Computed values

Task: estimate the HSE06 hybrid DFT result for AgCuO (space group P21/m).
Answer: theoretical band gap 1.63 eV

Task: estimate the HSE06 hybrid DFT result for Ta2Pt2S6TeSe (space group Cm, No. 8).
Answer: average volume per atom 21.8 Å^3/atom

Q: What does DFT-LDA give for Hf2Zr3N4 (space group P-3m1) (-1.5% biaxial strain in the (0001) plane)?
A: The theoretical band gap is 0.00 eV.

Q: What does r2SCAN meta-GGA give for Cu2ZnGeTe3Se (space group Cm) (Cm order with 50% unlike pairs)?
A: The average volume per atom is 25.8 Å^3/atom.

Task: estimate the TM result for LaNiPtSn2 (space group P4/nmm, No. 129).
Answer: D(E) averaged from about 0.2 eV below to about 0.2 eV above EF 0.569 states/eV per atom

Task: estimate the r2SCAN meta-GGA result for Li2AgAsSeS3 (space group Cm, No. 8) (biaxial ε∥ = +2.4%, (100) plane).
Answer: elastic strain energy 5.107 meV/atom and half-trace of the in-plane stress tensor (compression negative) 1.611 GPa

Task: estimate the HSE06 hybrid DFT result for NbCrN (space group P4/nmm) (+1.6% biaxial strain in the (100) plane).
Answer: theoretical band gap 0.00 eV

Task: estimate the DFT-LDA result for D03 Cu3Sn (at a pressure of 16 GPa).
Answer: D(E) averaged from about 0.2 eV below to about 0.2 eV above EF 0.195 states/eV per atom and mean Fermi velocity ⟨vF⟩ 13.01 10⁵ m/s

Q: What does TASK give for AgMnBi (space group P4/nmm)?
A: The D(E) averaged from about 0.4 eV below to about 0.4 eV above EF is 0.199 states/eV per atom and the largest atomic spin magnetic moment is 4.229 Bohr magnetons.

Task: estimate the MACE-MPA-0 (machine-learned potential) result for RbTe (space group Pbam, No. 55) (uniaxially strained by +0.8% along [100]).
Answer: elastic strain energy 0.094 meV/atom and uniaxial stress (tension positive) 0.089 GPa

Task: estimate the rMS-RPBEl result for Fe3CoAl4 (space group P4/mmm) (at 4 GPa).
Answer: D(E) averaged from about 0.2 eV below to about 0.2 eV above EF 0.795 states/eV per atom, spin polarization near EF -67.85 % and largest atomic spin magnetic moment 0.798 Bohr magnetons

Q: What does PET-OMAD-S+D3(BJ) (machine-learned potential) give for As5P3 (space group P1) (P1 order with 75% unlike pairs)?
A: The average volume per atom is 18.9 Å^3/atom.

Task: estimate the MACE-MPA-0 (machine-learned potential) result for HfNi6Ge6 (space group P6/mmm) (-0.75% biaxial strain in the (0001) plane).
Answer: average volume per atom 13.6 Å^3/atom

Q: What does WC give for ScNiC2 (space group P4/nmm, No. 129)?
A: The D(E) averaged from about 0.2 eV below to about 0.2 eV above EF is 0.426 states/eV per atom.

Task: estimate the MACE-MPA-0 (machine-learned potential) result for Rh5Fe (space group P4/mmm, No. 123) (at a pressure of 5 GPa) (remark: not the ground state).
Answer: average volume per atom 13.7 Å^3/atom

Task: estimate the PET-MAD-S 1.6 (machine-learned potential) result for MgCu2F8 (space group I422, No. 97).
Answer: bulk modulus B0 55 GPa